compound & space group & functional & volume [Å³ per atom] \\
\hline
In$_4$Pd$_5$Tb & No. 12 & DFT (PBE) & 18.7 \\